Calculated properties

reaction SiBr* → Br* + Si* on Si-terminated Mo5Si3(110) / rev-vdW-DF2 / silicon-bromine distance in the activated complex (bond being broken): 2.64 Å / rigid-slab imaginary frequency at the first-order saddle point, given as a positive number: 92 cm⁻¹ / net Bader charge of the adsorbate at the transition state: -0.34 e / ZPE correction to the forward barrier: -0.02 eV